First-principles data

When triclinic BiLi2RbBr5Cl in P1 is calculated with DFT-r2SCAN, the ρ is 3.598 g/cm^3, the mean nearest-neighbour distance is 2.735 angstrom, the a-axis lattice constant is 6.928 angstrom, the b-axis lattice constant is 6.936 angstrom, the unit-cell edge length c is 8.999 angstrom and the mean bond length at the Cl site for 3-fold coordination is 2.625 angstrom.
When tetragonal Ti2BiKO6 in P4mm is calculated with DFT-r2SCAN, the ρ is 5.736 g/cm^3, the mean nearest-neighbour distance is 1.987 angstrom, the a-axis lattice constant is 5.484 angstrom and the mean K-site bond distance (CN = 8) is 2.750 angstrom. As measured, K0.5Bi0.5TiO3 (alloy, tetragonal, P4mm) has a density of 5.77 g/cm³ (ceramic, 298 K, X-ray density, powder XRD Rietveld).
We ran DFT-r2SCAN on tetragonal SiO2 in I41/amd and found that its ρ is 3.892 g/cm^3, its mean nearest-neighbour distance is 1.760 angstrom, its a-axis lattice constant is 3.488 angstrom, its unit-cell edge length c is 8.427 angstrom and its mean Si-site bond distance (CN = 6) is 1.772 angstrom. Experiment gives SiO2 (amorphous, fused quartz fiber) a density of 2.2 g/cm³.
We ran DFT-r2SCAN on hexagonal GaPtV in P63/mmc (remark: not the ground state; doubtful) and found that its ρ is 12.19 g/cm^3, its mean nearest-neighbour distance is 2.549 angstrom, its a-axis lattice constant is 4.328 angstrom, its unit-cell edge length c is 5.302 angstrom and its mean V-site bond distance (CN = 14) is 2.803 angstrom.
We ran DFT-r2SCAN on tetragonal Cu2RuW in I4/mmm and found that its ρ is 12.99 g/cm^3, its mean nearest-neighbour distance is 2.559 angstrom, its a-axis lattice constant is 3.619 angstrom, its unit-cell edge length c is 8.045 angstrom and its mean Cu-site bond distance (CN = 12) is 2.657 angstrom.
When rhombohedral Al4CuPtRh2 in R-3m is calculated with DFT-r2SCAN, the ρ is 8.842 g/cm^3, the mean nearest-neighbour distance is 2.567 angstrom, the a-axis lattice constant is 4.230 angstrom, the unit-cell edge length c is 20.81 angstrom and the mean Cu-site bond distance (CN = 8) is 2.568 angstrom.
We ran DFT-r2SCAN on orthorhombic ZnCaBaSb2 in Cmc21 and found that its ρ is 5.102 g/cm^3, its mean nearest-neighbour distance is 2.995 angstrom, its a-axis lattice constant is 4.661 angstrom, its b-axis lattice constant is 18.33 angstrom, its unit-cell edge length c is 7.412 angstrom and its average distance from the Sb site to the atoms in its nearest-neighbour shell is 3.094 angstrom.
We ran DFT-r2SCAN on Sr2PtCo3 in R-3m and found that its ρ is 8.255 g/cm^3, its mean nearest-neighbour distance is 2.774 angstrom, its a-axis lattice constant is 5.161 angstrom, its unit-cell edge length c is 14.31 angstrom and its mean Co-site bond distance (CN = 6) is 2.658 angstrom.
When hexagonal InYCO in P63mc is calculated with DFT-r2SCAN, the ρ is 6.136 g/cm^3, the mean nearest-neighbour distance is 2.224 angstrom, the a-axis lattice constant is 3.603 angstrom, the unit-cell edge length c is 11.15 angstrom and the average distance from the In site to the atoms in its nearest-neighbour shell is 2.159 angstrom.
When trigonal AuZn in P-3m1 (superlattice with a 3 + 3 repeat) is calculated with DFT-r2SCAN, the ρ is 13.59 g/cm^3, the mean nearest-neighbour distance is 2.709 angstrom, the a-axis lattice constant is 2.876 angstrom, the unit-cell edge length c is 13.42 angstrom, the mean bond length at the Au site for 12-fold coordination is 2.891 angstrom and the mean bond length at the Zn site for 12-fold coordination is 2.773 angstrom.
When orthorhombic AlY5N6 in Cmmm is calculated with DFT-r2SCAN, the ρ is 5.543 g/cm^3, the mean nearest-neighbour distance is 2.274 angstrom, the a-axis lattice constant is 4.836 angstrom, the b-axis lattice constant is 14.24 angstrom, the unit-cell edge length c is 4.832 angstrom and the mean Y-site bond distance (CN = 6) is 2.422 angstrom.
When Mo3Rh2Ni in P-6m2 is calculated with DFT-r2SCAN, the ρ is 10.85 g/cm^3, the mean nearest-neighbour distance is 2.674 angstrom, the a-axis lattice constant is 2.731 angstrom, the unit-cell edge length c is 13.09 angstrom and the mean Rh-site bond distance (CN = 12) is 2.729 angstrom.
When triclinic Sb2OSeS in P1 is calculated with DFT-HSE06 (remark: doubtful: the cells may differ in a second way, such as a distortion that only some of them made, so their differences needn't come from the stated change), the ρ is 4.831 g/cm^3, the a-axis lattice constant is 4.155 angstrom, the b-axis lattice constant is 6.232 angstrom and the unit-cell edge length c is 10.20 angstrom.
We ran DFT-r2SCAN on YBiOS2 in Ima2 and found that its ρ is 6.061 g/cm^3, its mean nearest-neighbour distance is 2.438 angstrom, its a-axis lattice constant is 5.637 angstrom, its b-axis lattice constant is 6.742 angstrom, its unit-cell edge length c is 10.90 angstrom and its mean bond length at the Bi site for 2-fold coordination is 2.357 angstrom.
When rhombohedral PbCrS2 in R-3m is calculated with DFT-PBEsol, the ρ is 6.363 g/cm^3, the mean nearest-neighbour distance is 2.481 angstrom, the a-axis lattice constant is 3.434 angstrom, the unit-cell edge length c is 24.79 angstrom and the mean Pb-site bond distance (CN = 2) is 2.863 angstrom.
We ran DFT-r2SCAN on tetragonal LaNiGe2Sn in I4mm and found that its ρ is 7.444 g/cm^3, its mean nearest-neighbour distance is 2.592 angstrom, its a-axis lattice constant is 4.561 angstrom, its unit-cell edge length c is 9.900 angstrom and its mean Ni-site bond distance (CN = 5) is 2.429 angstrom.
When Sc4Ga7Si in Cm is calculated with DFT-r2SCAN, the ρ is 5.325 g/cm^3, the mean nearest-neighbour distance is 2.744 angstrom, the a-axis lattice constant is 8.247 angstrom, the b-axis lattice constant is 7.554 angstrom, the unit-cell edge length c is 7.269 angstrom and the cell angle beta (conventional cell) is 106.6 degrees.
We ran DFT-HSE06 on rhombohedral Mg2Pb5S5Se2 in R3m and found that its ρ is 6.713 g/cm^3, its mean nearest-neighbour distance is 2.880 angstrom, its a-axis lattice constant is 4.104 angstrom, its unit-cell edge length c is 71.38 angstrom and its mean Mg-site bond distance (CN = 6) is 2.788 angstrom.
When orthorhombic ordered Cd0.8Mg0.2Te in Imm2 is calculated with DFT-r2SCAN, the ρ is 5.284 g/cm^3, the mean nearest-neighbour distance is 2.822 angstrom, the a-axis lattice constant is 4.629 angstrom, the b-axis lattice constant is 23.11 angstrom, the unit-cell edge length c is 6.533 angstrom and the mean Mg-site bond distance (CN = 4) is 2.799 angstrom.
When orthorhombic Cd2BeTe3 in Cmc21 is calculated with DFT-r2SCAN, the ρ is 5.619 g/cm^3, the mean nearest-neighbour distance is 2.581 angstrom, the a-axis lattice constant is 13.22 angstrom, the b-axis lattice constant is 7.648 angstrom, the unit-cell edge length c is 7.207 angstrom and the mean Cd-site bond distance (CN = 4) is 2.837 angstrom.
When Mg6HgO7 in Immm is calculated with DFT-r2SCAN, the ρ is 5.362 g/cm^3, the mean nearest-neighbour distance is 2.087 angstrom, the a-axis lattice constant is 3.032 angstrom, the b-axis lattice constant is 4.303 angstrom, the unit-cell edge length c is 21.76 angstrom and the mean Hg-site bond distance (CN = 6) is 2.340 angstrom.
When tetragonal Cu3ScLuLa in I4/mmm is calculated with DFT-r2SCAN, the ρ is 7.681 g/cm^3, the mean nearest-neighbour distance is 2.871 angstrom, the a-axis lattice constant is 4.784 angstrom, the unit-cell edge length c is 20.76 angstrom and the average distance from the Cu site to the atoms in its nearest-neighbour shell is 3.098 angstrom.
When W2TiCuAl8 in P312 is calculated with DFT-r2SCAN, the ρ is 6.390 g/cm^3, the mean nearest-neighbour distance is 2.670 angstrom, the a-axis lattice constant is 4.893 angstrom, the unit-cell edge length c is 8.710 angstrom and the mean Ti-site bond distance (CN = 12) is 2.818 angstrom.
When tetragonal CaFr2H4 in I4/mmm is calculated with DFT-r2SCAN, the ρ is 4.796 g/cm^3, the mean nearest-neighbour distance is 2.579 angstrom, the a-axis lattice constant is 4.629 angstrom, the unit-cell edge length c is 15.84 angstrom and the mean Ca-site bond distance (CN = 6) is 2.308 angstrom.